Computed values

Q: What does r2SCAN give for a Ca dopant on a Ge site in rutile germanium(IV) oxide (space group P4₂/mnm)?
A: The distance between Ca and its nearest neighbor O in the -1 charge state is 2.09 Å, the Ca dopant offset from the lattice site at q = -1 is 0.08 Å, the distance between Ca and its nearest neighbor O in the -2 charge state is 2.10 Å and the Ca dopant offset from the lattice site at q = -2 is 0.01 Å.